| Formula | Symmetry | Method | Bulk modulus [GPa] |
|---|---|---|---|
| Ba5Zn5In | P-6m2 | DFT-r2SCAN | 25 |
| In3Ir2Sc3 | No. 189 | r2SCAN+rVV10 | 114 |
| D022 Al3Hf | No. 139 | r2SCAN+rVV10 | 116 |
| N4TaTi3 | No. 221 | DFT-r2SCAN | 313 |
| Heusler Co2HfSn | Fm-3m | DFT-r2SCAN | 171 |
| Fe3N8Sr8 | No. 12 | DFT-r2SCAN | 66 |
| BaO3 | No. 41 | DFT-r2SCAN | 54 |
| NdMnO4 | P21/c | DFT-r2SCAN | 113 |